Q: What does PBE give for monoclinic ordered PbS0.8Te0.2 (C2/m)?
A: The volume per atom is 28.6 Å3/atom.

Task: estimate the PBE result for Sn4AsP3 (Pm-3m).
Answer: volume per atom 22.6 Å3/atom

Q: What does optB88-vdW give for Se2S (P1)?
A: The volume per atom is 25.8 Å3/atom.

Q: What does SevenNet-l3i5 (machine-learned potential) give for β-PtAl?
A: The volume per atom is 14.8 Å3/atom.